Calculated properties

With HSE06, we obtain for Ba2Ca(BO3)2 (C2/m) a net magnetic moment of 0.00 μB per atom.
Calculations on Ce2NiGa12 (P4/nbm) with r2SCAN yield a net magnetic moment of 0.00 μB per atom.
With SCAN, we obtain for columbite-type magnesium metavanadate (Pbcn) a net magnetic moment of 0.00 μB per atom.
With r2SCAN, we obtain for YIrGe (Pnma) a net magnetic moment of 0.00 μB per atom.
With r2SCANh, we obtain for Ca3GeN3 (R-3) a net magnetic moment of 0.00 μB per atom.
Calculations on Sc2PS (R-3m) with r2SCAN yield a net magnetic moment of 0.00 μB per atom.
Calculations on Ba2Ga7Sn (P-4m2) with r2SCAN+rVV10 yield a net magnetic moment of 0.00 μB per atom.
With r2SCAN, we obtain for BaPd2PbAs (P4/nmm) a net magnetic moment of 0.00 μB per atom.
With HSE06, we obtain for Na2SnO3 (sodium stannate) (C2/m) a net magnetic moment of 0.00 μB per atom.
Calculations on SrCaHf7O16 (R3) with r2SCAN yield a net magnetic moment of 0.00 μB per atom.
Calculations on La4N2Se3 (C2/c) with r2SCAN+rVV10 yield a net magnetic moment of 0.00 μB per atom.
Calculations on SrGa2O4 (strontium gallate) (P6322) with r2SCAN+rVV10 yield a net magnetic moment of 0.00 μB per atom.
Calculations on La12Ni6Au (Im-3) with r2SCAN yield a net magnetic moment of 0.00 μB per atom.
Calculations on La3Al (Pm-3m) with r2SCAN yield a net magnetic moment of 0.00 μB per atom.
With r2SCAN+rVV10, we obtain for NbNi2Se3 (P21/m) a net magnetic moment of 0.00 μB per atom.
Calculations on NiPd2Te2 (Ibam) with r2SCAN+rVV10 yield a net magnetic moment of 0.00 μB per atom.